DFT results

Compound & System & Functional & Remark & Result \\
\hline
the aqueous cleavage of the Si-Ge bond of SiF3-Ge(SiH3)3 (a cluster model of SiGe) by OH⁻ & 3 further explicit waters, etchant at 1 mol/L, associative path & LC-ωPBE-D3(BJ)/SMD//B3LYP-D4 & this method missed its lab check; no saddle was found, so a constrained structure stands in for it & free energy of TS1 (Si–O formation with H transfer) relative to the isolated reactants at 25 °C 38.2 kJ mol⁻¹ \\
c-BP & gadolinium-on-boron substitution (Gd_B) & DD-RSH-CAM & not converged with the cell's size & emission linewidth at 300 K for electron capture by the +1 charge state 0.22 eV \\